Computed values

| Formula | System | Theory | Remark | Result |
|---|---|---|---|---|
| perovskite SrZrO3 with 1 La for Sr and 1 N for O in 8 formula units | lowest arrangement found, stress-free, space group Pm, pseudocubic axes a ≤ b ≤ c | LDA | not checked against measurements | lattice parameter along the a axis 4.054 Å; b-axis length 4.059 Å; length of lattice vector c 4.063 Å; V_cell/Z 66.85 Å3; average M–X–M angle between connected octahedra 153.3 deg; maximum deviation from 90° of the angles between lattice vectors 0.7 deg |
| parallel-stacked bilayer MoSi2N4 (AbBcBbA BcCaCcB) | biaxially strained by +4%, stacking written from the bottom layer up, anion sites capitalized | r2SCAN+rVV10 | not checked against measurements | Γ-point valence band edge referenced to the upper vacuum level -4.996 eV; layer-projected weight of the valence band maximum (VBM) on layer 1 from the bottom 97 %; layer-projected weight of the valence band maximum (VBM) on layer 2 from the bottom 3 %; energy of the conduction band bottom at K with the top-side vacuum level set to zero -4.109 eV; projected weight of the lowest-energy conduction band state on layer 1 from the bottom 0.00 %; projected weight of the lowest-energy conduction band state on layer 2 from the bottom 100 % |
| reaction Ir(EtCp)* → Ir* + (EtCp)* on Ir(100) | - | harmonic transition-state theory on optB88-vdW//rev-vdW-DF2 | the same calculation in rev-vdW-DF2 missed its lab check on barriers; DFT didn't follow the whole path | log10(k_f/s⁻¹) at 200 °C -1.7; log10(k_f/s⁻¹) at 300 °C 0.8; log10(k_f/s⁻¹) at 400 °C 2.6; log10 of the reverse rate constant in s⁻¹ at 300 °C, per site at unit coverages 0.9 |
| gaseous PO2I | name: iododioxophosphorus | G0W0@ωB97X-D3(BJ)//ωB97X-D3(BJ) | - | negative of the energy of occupied level 7 relative to vacuum, counted from the highest, degenerate levels grouped 15.3 eV; negative of the energy of occupied level 8 relative to vacuum, counted from the highest, degenerate levels grouped 15.7 eV; negative of the energy of occupied level 9 relative to vacuum, counted from the highest, degenerate levels grouped 18.2 eV |